DFT results

[r2SCAN+rVV10+SOC] potassium uranium oxide (K2UO4) (I4/mmm, tetragonal), biaxially strained by +3% in the (100) plane: energy relative to the unstrained structure = 14.60 meV per atom, average in-plane stress (tensile positive) = 4.095 GPa
[r2SCAN+D3(BJ)] CO2 phase I, +3% uniaxial deformation along [110]: energy relative to the unstrained structure = 0.525 meV per atom, tension-positive uniaxial stress = 0.441 GPa
[mBEEF] ordered Ba3Si0.5Ge0.5O (I-42m, tetragonal), +3% strain along [110], no Poisson relaxation: energy relative to the unstrained structure = 4.382 meV per atom, tension-positive uniaxial stress = 1.687 GPa
[CHGNet 0.3.0 (machine-learned potential)] CoMn (P3m1), +1.2% biaxial strain in the (10-10) plane: energy relative to the unstrained structure = 1.923 meV per atom, average in-plane stress (tensile positive) = 2.300 GPa
[MACE-MPA-0 (machine-learned potential)] B5Al3PSb7 (Pmm2, orthorhombic), -1.6% uniaxial deformation along [100]: energy relative to the unstrained structure = 1.562 meV per atom, tension-positive uniaxial stress = -1.480 GPa
[BLYP] platinum fluoride (PtF4) (I41md, tetragonal), -0.75% uniaxial deformation along [110]: energy relative to the unstrained structure = -0.257 meV per atom, tension-positive uniaxial stress = 0.112 GPa
[r²SCAN] ordered BaLaCuSe1.5S1.5 (Pm, monoclinic), biaxially strained by +1.5% in the (001) plane: energy relative to the unstrained structure = 3.617 meV per atom, average in-plane stress (tensile positive) = 1.413 GPa
[PBEsol] HfV3O6 (R-3), -2.4% biaxial strain in the (0001) plane: energy relative to the unstrained structure = 11.99 meV per atom, average in-plane stress (tensile positive) = -6.660 GPa
[r²SCAN] cadmium tin oxide (CdSnO3) (R-3c, rhombohedral), biaxially strained by +2% in the (0001) plane (remark: doubtful: two programs disagree under PBEsol): energy relative to the unstrained structure = 10.80 meV per atom
[PBEsol] intermetallic Cr5Ir (P4/mmm, tetragonal), +3% (001) biaxial strain, out-of-plane dimension fixed (remark: doubtful): energy relative to the unstrained structure = 31.30 meV per atom, average in-plane stress (tensile positive) = 12.82 GPa
[PET-OMat-S (machine-learned potential)] intermetallic NiAuSn8 (C222, orthorhombic), biaxially strained by -1% in the (001) plane: energy relative to the unstrained structure = 1.429 meV per atom, average in-plane stress (tensile positive) = -0.926 GPa
[PET-MAD-S 1.6 (machine-learned potential)] ordered Hf0.125Ti0.875O2 (P1, triclinic), +1% uniaxial deformation along [001]: energy relative to the unstrained structure = 0.516 meV per atom, tension-positive uniaxial stress = 1.580 GPa
[MS-B86bl] Sn7S2Se2Te3 (C2/m), +3% uniaxial strain along [100]: energy relative to the unstrained structure = 4.982 meV per atom, tension-positive uniaxial stress = 1.690 GPa
[SevenNet-0 (machine-learned potential)] intermetallic Y3Tl (Pm-3m, cubic), +1.5% (111) biaxial strain, out-of-plane dimension fixed: energy relative to the unstrained structure = 3.607 meV per atom, average in-plane stress (tensile positive) = 1.258 GPa
[r2SCAN+SOC] SrO2 (I4/mmm), +2% uniaxial strain along [100], other dimensions held: energy relative to the unstrained structure = 2.965 meV per atom, tension-positive uniaxial stress = 3.374 GPa
[SevenNet-0 (machine-learned potential)] Cs2Hg2Br2I3Cl (Pm), -0.8% uniaxial strain along [001] (remark: doubtful: it relaxed to a cell whose proportions differ from the given one's by over 8%): energy relative to the unstrained structure = 0.031 meV per atom, tension-positive uniaxial stress = -0.024 GPa